DFT results

With HSE06, we obtain for tungstia (WO$_3$) [P2$_1$/c, monoclinic] (window: 50 200) a ν of the strongest IR band within 50–200 cm⁻¹ at the HSE06 level of 131 cm^-1, an IR intensity I$_{IR}$ of the strongest band from 50 to 200 cm⁻¹ at the HSE06 level of 2289 km/mol per formula unit, a total IR intensity per unit volume between 50 and 200 cm⁻¹ (HSE06) of 41.16 km/mol per Å³, a HSE06 intensity of the strongest IR-active mode in the 50–200 cm⁻¹ region, normalized to the summed IR intensity of the entire spectrum of 26 % and a HSE06 maximum zone-center phonon frequency without the non-analytical term correction of 1113 cm^-1.